Calculated properties

With RPBE at r²SCAN's lattice, we obtain for B on Si's site next to S on Si's site in diamond cubic Si (space group Fd-3m) (charge +1, C3v symmetry, local vibrational mode: the only one, 2-fold degenerate) a harmonic wavenumber (64-site cell, one k-point) of 693 cm-1.